Computed values

At the Boltzmann equation in r2SCAN, with Ta's mass set to 31 level, Mg$_{2}$TaN$_{3}$ (No. 36) (temperature: 300, mass of: Ta, mass: 31.0) shows a coherence fraction κ$_{C}$/(κ$_{P}$ + κ$_{C}$) at room temperature from r2SCAN BTE calculations with one element's mass modified of 0.69 %, a r2SCAN BTE 4ph share of heat-carrying phonon scattering at room temperature with mass substitution on one element of 3.0 %, a phonon mean free path at 50% cumulative lattice thermal conductivity at room temperature (BTE, r2SCAN, one element's mass changed) of 92.7 nm, a lattice thermal conductivity along the a axis at room temperature from the Boltzmann transport equation in r2SCAN with the atomic mass of one element changed of 44.81 W/(m·K), a b-direction κ$_{ph}$ at room temperature from the Peierls–Boltzmann equation at the r²SCAN level, with one element assigned a different atomic mass of 48.97 W/(m·K) and a phonon thermal conductivity in the c direction at room temperature from the BTE with r2SCAN force constants and one element assigned a different mass of 59.12 W/(m·K).

At the Boltzmann equation in r2SCAN+rVV10, with Sr's mass set to 40.1 level, Sr$_{2}$In$_{2}$SeS$_{4}$ (No. 164) (temperature: 300, mass of: Sr, mass: 40.1) shows a coherence fraction κ$_{C}$/(κ$_{P}$ + κ$_{C}$) at room temperature from r2SCAN BTE calculations with one element's mass modified of 3.12 %, a r2SCAN BTE 4ph share of heat-carrying phonon scattering at room temperature with mass substitution on one element of 10.8 %, a phonon mean free path at 50% cumulative lattice thermal conductivity at room temperature (BTE, r2SCAN, one element's mass changed) of 28.1 nm, a lattice thermal conductivity along the a axis at room temperature from the Boltzmann transport equation in r2SCAN with the atomic mass of one element changed of 6.88 W/(m·K), a b-direction κ$_{ph}$ at room temperature from the Peierls–Boltzmann equation at the r²SCAN level, with one element assigned a different atomic mass of 6.88 W/(m·K) and a phonon thermal conductivity in the c direction at room temperature from the BTE with r2SCAN force constants and one element assigned a different mass of 2.09 W/(m·K).

At the Boltzmann equation in r2SCAN, with Ba's mass set to 6 level, BaTi$_{4}$O$_{9}$ (No. 59) (temperature: 300, mass of: Ba, mass: 6.0) shows a coherence fraction κ$_{C}$/(κ$_{P}$ + κ$_{C}$) at room temperature from r2SCAN BTE calculations with one element's mass modified of 25.86 %, a r2SCAN BTE 4ph share of heat-carrying phonon scattering at room temperature with mass substitution on one element of 9.0 %, a phonon mean free path at 50% cumulative lattice thermal conductivity at room temperature (BTE, r2SCAN, one element's mass changed) of 7.9 nm, a lattice thermal conductivity along the a axis at room temperature from the Boltzmann transport equation in r2SCAN with the atomic mass of one element changed of 4.63 W/(m·K), a b-direction κ$_{ph}$ at room temperature from the Peierls–Boltzmann equation at the r²SCAN level, with one element assigned a different atomic mass of 2.81 W/(m·K) and a phonon thermal conductivity in the c direction at room temperature from the BTE with r2SCAN force constants and one element assigned a different mass of 2.76 W/(m·K).

According to Boltzmann equation in r2SCAN, with Cd's mass set to 200.6, Cd$_{2}$SnSiP$_{4}$ (No. 82) (temperature: 300, mass of: Cd, mass: 200.6) has a coherence fraction κ$_{C}$/(κ$_{P}$ + κ$_{C}$) at room temperature from r2SCAN BTE calculations with one element's mass modified of 0.41 %, a r2SCAN BTE 4ph share of heat-carrying phonon scattering at room temperature with mass substitution on one element of 14.3 %, a phonon mean free path at 50% cumulative lattice thermal conductivity at room temperature (BTE, r2SCAN, one element's mass changed) of 424.5 nm, a lattice thermal conductivity along the a axis at room temperature from the Boltzmann transport equation in r2SCAN with the atomic mass of one element changed of 9.54 W/(m·K), a b-direction κ$_{ph}$ at room temperature from the Peierls–Boltzmann equation at the r²SCAN level, with one element assigned a different atomic mass of 9.54 W/(m·K) and a phonon thermal conductivity in the c direction at room temperature from the BTE with r2SCAN force constants and one element assigned a different mass of 8.39 W/(m·K).

According to Boltzmann equation in r2SCAN+rVV10, with Al's mass set to 69.7, ordered Ga$_{0.5}$Al$_{0.5}$Sb (No. 160) (temperature: 300, mass of: Al, mass: 69.7) has a coherence fraction κ$_{C}$/(κ$_{P}$ + κ$_{C}$) at room temperature from r2SCAN BTE calculations with one element's mass modified of 0.19 %, a r2SCAN BTE 4ph share of heat-carrying phonon scattering at room temperature with mass substitution on one element of 21.6 %, a phonon mean free path at 50% cumulative lattice thermal conductivity at room temperature (BTE, r2SCAN, one element's mass changed) of 751.7 nm, a lattice thermal conductivity along the a axis at room temperature from the Boltzmann transport equation in r2SCAN with the atomic mass of one element changed of 40.56 W/(m·K), a b-direction κ$_{ph}$ at room temperature from the Peierls–Boltzmann equation at the r²SCAN level, with one element assigned a different atomic mass of 40.56 W/(m·K) and a phonon thermal conductivity in the c direction at room temperature from the BTE with r2SCAN force constants and one element assigned a different mass of 36.82 W/(m·K).

According to Boltzmann equation in r2SCAN, with Si's mass set to 72.6, SiS2 (Fd-3m) (temperature: 300, mass of: Si, mass: 72.6) has a coherence fraction κ$_{C}$/(κ$_{P}$ + κ$_{C}$) at room temperature from r2SCAN BTE calculations with one element's mass modified of 3.82 %, a r2SCAN BTE 4ph share of heat-carrying phonon scattering at room temperature with mass substitution on one element of 2.3 %, a phonon mean free path at 50% cumulative lattice thermal conductivity at room temperature (BTE, r2SCAN, one element's mass changed) of 73.4 nm, a lattice thermal conductivity along the a axis at room temperature from the Boltzmann transport equation in r2SCAN with the atomic mass of one element changed of 9.38 W/(m·K), a b-direction κ$_{ph}$ at room temperature from the Peierls–Boltzmann equation at the r²SCAN level, with one element assigned a different atomic mass of 9.38 W/(m·K) and a phonon thermal conductivity in the c direction at room temperature from the BTE with r2SCAN force constants and one element assigned a different mass of 9.38 W/(m·K).

At the Boltzmann equation in r2SCAN, with Se's mass set to 16 level, olivine-type Ca$_{2}$SiSe$_{4}$ (temperature: 300, mass of: Se, mass: 16.0) shows a coherence fraction κ$_{C}$/(κ$_{P}$ + κ$_{C}$) at room temperature from r2SCAN BTE calculations with one element's mass modified of 6.61 %, a r2SCAN BTE 4ph share of heat-carrying phonon scattering at room temperature with mass substitution on one element of 8.7 %, a phonon mean free path at 50% cumulative lattice thermal conductivity at room temperature (BTE, r2SCAN, one element's mass changed) of 67.9 nm, a lattice thermal conductivity along the a axis at room temperature from the Boltzmann transport equation in r2SCAN with the atomic mass of one element changed of 2.51 W/(m·K), a b-direction κ$_{ph}$ at room temperature from the Peierls–Boltzmann equation at the r²SCAN level, with one element assigned a different atomic mass of 3.88 W/(m·K) and a phonon thermal conductivity in the c direction at room temperature from the BTE with r2SCAN force constants and one element assigned a different mass of 4.69 W/(m·K).

At the Boltzmann equation in r2SCAN, with Be's mass set to 40 level, liberite (Li$_{2}$BeSiO$_{4}$) (temperature: 300, mass of: Be, mass: 40.0) shows a coherence fraction κ$_{C}$/(κ$_{P}$ + κ$_{C}$) at room temperature from r2SCAN BTE calculations with one element's mass modified of 2.00 %, a r2SCAN BTE 4ph share of heat-carrying phonon scattering at room temperature with mass substitution on one element of 3.0 %, a phonon mean free path at 50% cumulative lattice thermal conductivity at room temperature (BTE, r2SCAN, one element's mass changed) of 70.5 nm, a lattice thermal conductivity along the a axis at room temperature from the Boltzmann transport equation in r2SCAN with the atomic mass of one element changed of 24.70 W/(m·K), a b-direction κ$_{ph}$ at room temperature from the Peierls–Boltzmann equation at the r²SCAN level, with one element assigned a different atomic mass of 22.07 W/(m·K) and a phonon thermal conductivity in the c direction at room temperature from the BTE with r2SCAN force constants and one element assigned a different mass of 24.06 W/(m·K).

According to Boltzmann equation in r2SCAN, with Hg's mass set to 65.4, Hg2BeTe3 (Cmc21) (temperature: 300, mass of: Hg, mass: 65.4) has a coherence fraction κ$_{C}$/(κ$_{P}$ + κ$_{C}$) at room temperature from r2SCAN BTE calculations with one element's mass modified of 7.39 %, a r2SCAN BTE 4ph share of heat-carrying phonon scattering at room temperature with mass substitution on one element of 29.8 %, a phonon mean free path at 50% cumulative lattice thermal conductivity at room temperature (BTE, r2SCAN, one element's mass changed) of 61.5 nm, a lattice thermal conductivity along the a axis at room temperature from the Boltzmann transport equation in r2SCAN with the atomic mass of one element changed of 1.32 W/(m·K), a b-direction κ$_{ph}$ at room temperature from the Peierls–Boltzmann equation at the r²SCAN level, with one element assigned a different atomic mass of 1.45 W/(m·K) and a phonon thermal conductivity in the c direction at room temperature from the BTE with r2SCAN force constants and one element assigned a different mass of 1.60 W/(m·K).

According to Boltzmann equation in r2SCAN, with Cd's mass set to 40.1, CdGe$_{2}$O$_{5}$ (No. 2) (temperature: 300, mass of: Cd, mass: 40.1) has a coherence fraction κ$_{C}$/(κ$_{P}$ + κ$_{C}$) at room temperature from r2SCAN BTE calculations with one element's mass modified of 11.19 %, a r2SCAN BTE 4ph share of heat-carrying phonon scattering at room temperature with mass substitution on one element of 11.0 %, a phonon mean free path at 50% cumulative lattice thermal conductivity at room temperature (BTE, r2SCAN, one element's mass changed) of 23.3 nm, a lattice thermal conductivity along the a axis at room temperature from the Boltzmann transport equation in r2SCAN with the atomic mass of one element changed of 5.15 W/(m·K), a b-direction κ$_{ph}$ at room temperature from the Peierls–Boltzmann equation at the r²SCAN level, with one element assigned a different atomic mass of 4.72 W/(m·K) and a phonon thermal conductivity in the c direction at room temperature from the BTE with r2SCAN force constants and one element assigned a different mass of 5.51 W/(m·K).

At the Boltzmann equation in r2SCAN, with In's mass set to 45 level, wolframite InTaO$_{4}$ (No. 13) (temperature: 300, mass of: In, mass: 45.0) shows a coherence fraction κ$_{C}$/(κ$_{P}$ + κ$_{C}$) at room temperature from r2SCAN BTE calculations with one element's mass modified of 2.93 %, a r2SCAN BTE 4ph share of heat-carrying phonon scattering at room temperature with mass substitution on one element of 3.4 %, a phonon mean free path at 50% cumulative lattice thermal conductivity at room temperature (BTE, r2SCAN, one element's mass changed) of 60.9 nm, a lattice thermal conductivity along the a axis at room temperature from the Boltzmann transport equation in r2SCAN with the atomic mass of one element changed of 12.14 W/(m·K), a b-direction κ$_{ph}$ at room temperature from the Peierls–Boltzmann equation at the r²SCAN level, with one element assigned a different atomic mass of 9.10 W/(m·K) and a phonon thermal conductivity in the c direction at room temperature from the BTE with r2SCAN force constants and one element assigned a different mass of 15.79 W/(m·K).

According to Boltzmann equation in r2SCAN+rVV10, with Bi's mass set to 75, CdAlBiTe (No. 160) (temperature: 300, mass of: Bi, mass: 75.0) has a coherence fraction κ$_{C}$/(κ$_{P}$ + κ$_{C}$) at room temperature from r2SCAN BTE calculations with one element's mass modified of 1.00 %, a r2SCAN BTE 4ph share of heat-carrying phonon scattering at room temperature with mass substitution on one element of 23.0 %, a phonon mean free path at 50% cumulative lattice thermal conductivity at room temperature (BTE, r2SCAN, one element's mass changed) of 51.3 nm, a lattice thermal conductivity along the a axis at room temperature from the Boltzmann transport equation in r2SCAN with the atomic mass of one element changed of 6.60 W/(m·K), a b-direction κ$_{ph}$ at room temperature from the Peierls–Boltzmann equation at the r²SCAN level, with one element assigned a different atomic mass of 6.60 W/(m·K) and a phonon thermal conductivity in the c direction at room temperature from the BTE with r2SCAN force constants and one element assigned a different mass of 5.42 W/(m·K).

According to Boltzmann equation in r2SCAN, with Se's mass set to 127.6, Sc4SeS5 (C2/m) (temperature: 300, mass of: Se, mass: 127.6) has a coherence fraction κ$_{C}$/(κ$_{P}$ + κ$_{C}$) at room temperature from r2SCAN BTE calculations with one element's mass modified of 4.00 %, a r2SCAN BTE 4ph share of heat-carrying phonon scattering at room temperature with mass substitution on one element of 6.0 %, a phonon mean free path at 50% cumulative lattice thermal conductivity at room temperature (BTE, r2SCAN, one element's mass changed) of 27.7 nm, a lattice thermal conductivity along the a axis at room temperature from the Boltzmann transport equation in r2SCAN with the atomic mass of one element changed of 4.10 W/(m·K), a b-direction κ$_{ph}$ at room temperature from the Peierls–Boltzmann equation at the r²SCAN level, with one element assigned a different atomic mass of 7.63 W/(m·K) and a phonon thermal conductivity in the c direction at room temperature from the BTE with r2SCAN force constants and one element assigned a different mass of 2.84 W/(m·K).

At the Boltzmann equation in r2SCAN+rVV10, with Po's mass set to 79 level, Mg$_{2}$Al$_{2}$Po$_{5}$ (No. 164) (temperature: 300, mass of: Po, mass: 79.0) shows a coherence fraction κ$_{C}$/(κ$_{P}$ + κ$_{C}$) at room temperature from r2SCAN BTE calculations with one element's mass modified of 5.81 %, a r2SCAN BTE 4ph share of heat-carrying phonon scattering at room temperature with mass substitution on one element of 15.2 %, a phonon mean free path at 50% cumulative lattice thermal conductivity at room temperature (BTE, r2SCAN, one element's mass changed) of 20.8 nm, a lattice thermal conductivity along the a axis at room temperature from the Boltzmann transport equation in r2SCAN with the atomic mass of one element changed of 3.02 W/(m·K), a b-direction κ$_{ph}$ at room temperature from the Peierls–Boltzmann equation at the r²SCAN level, with one element assigned a different atomic mass of 3.02 W/(m·K) and a phonon thermal conductivity in the c direction at room temperature from the BTE with r2SCAN force constants and one element assigned a different mass of 0.89 W/(m·K).

According to Boltzmann equation in r2SCAN, with Sr's mass set to 137.3, Sr$_{3}$Lu$_{4}$O$_{9}$ (No. 146) (temperature: 300, mass of: Sr, mass: 137.3) has a coherence fraction κ$_{C}$/(κ$_{P}$ + κ$_{C}$) at room temperature from r2SCAN BTE calculations with one element's mass modified of 12.31 %, a r2SCAN BTE 4ph share of heat-carrying phonon scattering at room temperature with mass substitution on one element of 11.5 %, a phonon mean free path at 50% cumulative lattice thermal conductivity at room temperature (BTE, r2SCAN, one element's mass changed) of 78.7 nm, a lattice thermal conductivity along the a axis at room temperature from the Boltzmann transport equation in r2SCAN with the atomic mass of one element changed of 3.47 W/(m·K), a b-direction κ$_{ph}$ at room temperature from the Peierls–Boltzmann equation at the r²SCAN level, with one element assigned a different atomic mass of 3.47 W/(m·K) and a phonon thermal conductivity in the c direction at room temperature from the BTE with r2SCAN force constants and one element assigned a different mass of 3.33 W/(m·K).

According to Boltzmann equation in r2SCAN+rVV10, with Cu's mass set to 107.9, AgCuIn$_{2}$Te$_{2}$Se$_{2}$ (No. 5) (temperature: 300, mass of: Cu, mass: 107.9) has a coherence fraction κ$_{C}$/(κ$_{P}$ + κ$_{C}$) at room temperature from r2SCAN BTE calculations with one element's mass modified of 4.37 %, a r2SCAN BTE 4ph share of heat-carrying phonon scattering at room temperature with mass substitution on one element of 25.8 %, a phonon mean free path at 50% cumulative lattice thermal conductivity at room temperature (BTE, r2SCAN, one element's mass changed) of 97.6 nm, a lattice thermal conductivity along the a axis at room temperature from the Boltzmann transport equation in r2SCAN with the atomic mass of one element changed of 2.11 W/(m·K), a b-direction κ$_{ph}$ at room temperature from the Peierls–Boltzmann equation at the r²SCAN level, with one element assigned a different atomic mass of 1.87 W/(m·K) and a phonon thermal conductivity in the c direction at room temperature from the BTE with r2SCAN force constants and one element assigned a different mass of 2.31 W/(m·K).